Calculations on outward diffusion of F at the Ni/Si-terminated NiSi(111) surface (axes b < a < c, the most weakly bound atom of an adsorbed layer of 10.4 F atoms/nm² (8 per cell), with the others left on the surface, from its most stable site up to 2.15 Å deep to that on the surface) with rev-vdW-DF2 (remark: not checked against measurements; metastable, as a structure with another adatom moved lies lower; the saddle leads to a state with another adatom moved) yield an overall barrier (without zero-point energy) of 0.16 eV and a zero-point correction to the barrier of -0.02 eV. With RPBE//r²SCAN+rVV10, we obtain for the ligand transfer F* + AlCl(CH3)2 → CH3* + AlFCl(CH3), which hands CH3 to a top Al atom (originally bonded to 2 O and 2 F; already with 2 CH3 in place of as many F) on surface-fluorinated α-Al2O3(0001), 10.2 F nm⁻² (surface unit cell of 1.37 nm²) (remark: r2SCAN+rVV10 missed its lab check on barriers; a lower path may exist; other bonds change too; the barrier may be largely the molecule's release from another site; the product has a lower form; the starting surface has a lower form) an overall barrier (largest rise from any state to a later one, desorption included) of 4.05 eV. Calculations on diffusion of subsurface B toward the stepped Ir(211) surface (B_sub → B_ads at 1.4 atoms nm⁻², minimum-energy sites, subsurface site taken within the first 2.15 Å) with BEEF-vdW on rescaled rev-vdW-DF2 geometries (remark: not checked against measurements; the saddle leads to a state with a displaced host atom) yield an overall barrier (without zero-point energy) of 0.62 eV. With RPBE//r²SCAN+rVV10, we obtain for the etch step (*O)3Si(NH2) + HF(g) + H2O(g) → (*O)2SiF(NH2) + *OH + H2O(g) (HF breaking the Si-O back bond, with H2O as the proton's relay) on α-cristobalite SiO2(101) surface with 4.9 single silanols/nm² (1.63 nm² supercell) (remark: r2SCAN+rVV10 missed its lab check on barriers; a better way to the gas may need less; a proton is already shared or passed in the adsorbed state; other bonds change too) an overall barrier (largest rise from any state to a later one, desorption included) of 1.86 eV.